Computed values

an extra V atom in amorphous WN, relaxed from the largest voids, mean over sites | r2SCAN (remark: a learned potential made the glass) | atoms-in-molecules (AIM) charge on V in its relaxed site: 1.48 e | Bader atomic volume of V in the relaxed resting position: 9.0 Å^3 | V magmom, relaxed site: 0.8 μB | first-neighbour distance of the V atom at its local energy minimum: 1.96 Å
single interstitial V atom in a-SiO2, defect charge +2, energetically preferred site of each cell, arithmetic mean over cells | r2SCAN (remark: a learned potential made the glass) | q_Bader(V): 1.56 e | M_tot: 3 μB
one vanadium atom on free-standing graphene with a single carbon vacancy whose 3 rim atoms are replaced by nitrogen, at its adsorption site | r2SCAN+rVV10 | q_Bader(V): 1.29 e | shortest vanadium–nitrogen distance: 1.91 Å
ruthenium monoaluminide (RuAl) in Pm-3m, vanadium on an aluminum site at an antiphase domain boundary lying on (110), displacement vector 1/2[1-11], after lateral displacement from the ideal structure | r2SCAN | Bader charge of V at the site nearest the fault plane: 1.13 e | nearest-neighbor distance of V on the site nearest the fault plane: 2.463 Å | distance between V and its closest neighboring atom, far from the fault: 2.564 Å | relaxation volume Ω_rel in the bulk-like region distant from the fault: -0.1 Å^3
one vanadium atom on free-standing monolayer 1H-MoS2 with a vacancy of one molybdenum and three of its sulfur neighbours (cut from the upper face), adsorbed from above | r2SCAN+rVV10 | q_Bader(V): 1.20 e | local magnetic moment on the V atom from Hirshfeld partitioning: 0.75 μB | M_tot: 1 μB | shortest vanadium–sulfur distance: 2.30 Å | shortest vanadium–molybdenum distance: 2.61 Å
elemental tantalum (Ta) in Im-3m, substitutional V solute on the Ta site at a coherent (112) twin boundary, after a lateral shift from the ideal structure | r2SCAN | Bader charge of V at the site nearest the fault plane: 0.41 e | nearest-neighbor distance of V on the site nearest the fault plane: 2.764 Å | vanadium Bader net charge away from the fault (bulk-like site): 0.41 e | distance between V and its closest neighboring atom, far from the fault: 2.825 Å | relaxation volume Ω_rel in the bulk-like region distant from the fault: -3.3 Å^3
one V atom on free-standing monolayer h-BN with a single B vacancy, where it lands | r2SCAN+rVV10 | q_Bader(V): 1.52 e | local magnetic moment on the V atom from Hirshfeld partitioning: 1.89 μB | M_tot: 2 μB | shortest vanadium–nitrogen distance: 1.84 Å
hydroxylated α-cristobalite SiO2(101) (single silanols, 4.9 OH/nm²), V atom (in Cl2OV; bonded to O and 2 Cl, and to O of the surface) of the adsorbed product of the step O-H* + VOCl3 → O-VOCl2* + HCl, adsorbed at an areal density of 0.61/nm² | r2SCAN on r2SCAN+rVV10 geometries (remark: the product may have lower forms) | ground-state Bader charge of V: 2.07 e